MACE-MPA-0 (machine-learned potential) run on LaMnNP (space group P4/nmm), -1.5% biaxial strain in the (001) plane finished: elastic strain energy = 5.158 meV atom⁻¹, half-trace of the in-plane stress tensor (compression negative) = -3.902 GPa